Computed values

Stillinger-Weber (force field) gives CdHgSTe (space group P3m1) (+2% biaxial strain in the (0001) plane) a lowest q = 0 optical phonon frequency ν_opt (minus sign if imaginary) of 55.33 cm⁻¹. PET-OMAD-S+D3(BJ) (machine-learned potential) predicts that CuAu-ordered In0.5Ga0.5Sb (space group P-4m2) (-1% biaxial strain in the (001) plane) has a lowest q = 0 optical phonon frequency ν_opt (minus sign if imaginary) of 37.41 cm⁻¹. SevenNet-0 (machine-learned potential) gives cubic SnCu2Ag (space group F-43m) a lowest q = 0 optical phonon frequency ν_opt (minus sign if imaginary) of 87.16 cm⁻¹. PBE+D3(BJ) gives trigonal Zn2PI (space group P3m1) a lowest q = 0 optical phonon frequency ν_opt (minus sign if imaginary) of 43.35 cm⁻¹. GFN1-xTB (tight binding) gives anatase TiO2 a lowest q = 0 optical phonon frequency ν_opt (minus sign if imaginary) of -77.96 cm⁻¹. DFT (PBE) predicts that rhombohedral ordered Na0.5Li0.5TaO3 (space group R3) has a lowest q = 0 optical phonon frequency ν_opt (minus sign if imaginary) of 121.1 cm⁻¹, a ⟨ε∞⟩ of 4.976, an orientationally averaged refractive index in the long-wavelength limit of 2.231 and a signed birefringence (nε − nω) of -0.004. Tersoff (force field) gives orthorhombic ordered Si0.5Ge0.5 (space group Imm2) (-2% biaxial strain in the (001) plane) a lowest q = 0 optical phonon frequency ν_opt (minus sign if imaginary) of 112.4 cm⁻¹. MEAM (force field) predicts that hcp Li (+5.4% shear strain between [11-20] and [1-100]) has a lowest q = 0 optical phonon frequency ν_opt (minus sign if imaginary) of 109.2 cm⁻¹.